## tetragonal Zn₂AuPdTi₈ (I4/mmm)
TM results
density of states within about 0.4 eV of the Fermi level: 0.711 states/eV per atom

## triclinic Zn₂Ge₂PAs₃ (P1), +1% uniaxial strain along [100]
DFT (r2SCAN) results
lattice constant a: 6.908 Å
lattice constant b: 6.866 Å
lattice constant c: 7.917 Å
density: 5.001 g/cm³
mean distance to the nearest neighbour: 2.383 Å
shortest distance from As to its first shell of neighbours: 2.376 Å

## hexagonal SnMn₃ (P6₃/mmc), at 6 GPa
HSE12s results
calculated band gap: 0.00 eV

## tetragonal Pd₂Ir₂Co (I4/mmm)
DFT (r2SCAN) results
volume: 14.0 Å³/atom

## hexagonal Mn₂C (P6₃/mmc)
hybrid DFT (HSE06) results
bulk modulus: 369 GPa

## tetragonal Al₄AgCo₃ (P4/mmm), at 6 GPa
hybrid DFT (HSE06) results
calculated band gap: 0.00 eV

## Ca2Cu2Cr2TeS5 (Pm)
SCAN+rVV10 results
remark: doubtful
mean electron effective mass: 0.57 m_e

## rhombohedral Co₃RuMoW (R3m)
PET-OMat-S (machine-learned potential) results
lowest optical phonon at the zone centre (negative if imaginary): -86.96 cm⁻¹